[r²SCAN] In2CuAsS2 (I-4m2, no. 119): average phonon frequency = 168 cm-1, θ_D (from mean phonon frequency) = 323 K, max. phononic bandgap width = 42 cm-1, ZPVE = 31.3 meV/atom, c_V(298 K) = 0.323 kJ/(kg K)